Calculated properties

- β-CdO4U: r2SCAN density 8.05 g/cm^3, E_hull (compound itself excluded from the hull) -54 meV atom⁻¹, E_coh 5.64 eV per atom
- AsCdClHg (space group Pmma): r2SCAN+rVV10 density 6.07 g/cm^3, E_hull (compound itself excluded from the hull) 36 meV atom⁻¹, E_coh 2.16 eV per atom
- BiWO4 (space group Cmcm): r2SCAN+rVV10 density 9.39 g/cm^3, E_coh 5.65 eV per atom, Fermi-level density of states 0.19 per eV per atom
- PuNi2Ga (space group P63/mmc): r2SCAN+rVV10 density 11.16 g/cm^3, E_hull (compound itself excluded from the hull) 46 meV atom⁻¹, E_coh 4.53 eV per atom, Fermi-level density of states 1.00 per eV per atom
- Ir7Sn (space group Fm-3m): r2SCAN density 20.56 g/cm^3, E_hull (compound itself excluded from the hull) 74 meV atom⁻¹, E_coh 6.63 eV per atom, Fermi-level density of states 0.64 per eV per atom
- Mg2Sc3Tc (space group Cmmm): r2SCAN+rVV10 density 3.71 g/cm^3, E_hull (compound itself excluded from the hull) -9 meV atom⁻¹, E_coh 3.96 eV per atom, Fermi-level density of states 0.76 per eV per atom
- Ge2KNi2 (space group I4/mmm): r2SCAN density 4.95 g/cm^3, E_hull (compound itself excluded from the hull) 104 meV atom⁻¹, E_coh 3.75 eV per atom, Fermi-level density of states 0.52 per eV per atom
- Ca7N9V3 (space group P2_1): r2SCAN density 3.42 g/cm^3, E_coh 5.11 eV per atom
- TbRhSb (space group Pnma): r2SCAN density 9.99 g/cm^3, E_hull (compound itself excluded from the hull) -54 meV atom⁻¹, Fermi-level density of states 0.47 per eV per atom
- NaCl-type GaN, non-spin-polarized: r2SCAN density 7.42 g/cm^3, E_coh 3.99 eV per atom [measured: GaN (P63mc): cohesive energy 203 kcal/mol, or 4.4 eV per atom (heat of atomisation at 298 K); GaN (hexagonal, P63mc): density 6.07 g/cm³]
- Al2Cu2Se3Te (space group C2): r2SCAN density 4.94 g/cm^3, E_hull (compound itself excluded from the hull) 16 meV atom⁻¹, E_coh 3.76 eV per atom
- Ba3Ag4Sn4 (space group Immm): r2SCAN density 6.89 g/cm^3, E_hull (compound itself excluded from the hull) 84 meV atom⁻¹, E_coh 3.22 eV per atom, Fermi-level density of states 0.74 per eV per atom
- L10 GaMn (space group P4/mmm): r2SCAN density 7.31 g/cm^3, E_hull (compound itself excluded from the hull) -52 meV atom⁻¹, Fermi-level density of states 0.33 per eV per atom
- GaGe2Sr (space group Cmcm): r2SCAN density 5.34 g/cm^3, E_hull (compound itself excluded from the hull) 99 meV atom⁻¹, E_coh 3.49 eV per atom, Fermi-level density of states 0.30 per eV per atom
- Be2GeLa2O7 (space group P-42_1m): r2SCAN density 5.44 g/cm^3, E_hull (compound itself excluded from the hull) -22 meV atom⁻¹, E_coh 6.34 eV per atom
- YCl (space group R-3m): r2SCAN+D4 density 3.67 g/cm^3, E_hull (compound itself excluded from the hull) 40 meV atom⁻¹, Fermi-level density of states 0.57 per eV per atom